Computed values

Calculations on Cu5MnO4 (P21/c) with r²SCAN+U yield a cell volume per atom of 12.1 Å3/atom. With DFT (r2SCAN), we obtain for GeIr₅Mo₄ (P2₁) a cell volume per atom of 14.9 Å3/atom. With DFT (r2SCAN), we obtain for FeNi2Au (Immm) a cell volume per atom of 12.8 Å3/atom. Calculations on Bi₂Fe₂H₂O₇ (Cc) with r²SCANh yield a cell volume per atom of 12.2 Å3/atom. With r²SCAN+U, we obtain for F₄FeLi₂ (Cmcm) a cell volume per atom of 9.3 Å3/atom. With r²SCAN+rVV10, we obtain for AgAuO·H2O (P1) a cell volume per atom of 10.7 Å3/atom. Calculations on (NH4)2K3Al4TaF22 (P1) with hybrid DFT (HSE06) yield a cell volume per atom of 12.1 Å3/atom. Calculations on Ag₃CuSTe (I2₁3) with HSE06+D3 yield a cell volume per atom of 19.5 Å3/atom.